Simulation summary

At the rev-vdW-DF2 level, Ga2BNP2 (space group Cm, no. 8) (remark: doubtful: it includes the strain energy of another functional's geometry) shows a formation energy of -0.34 eV/atom.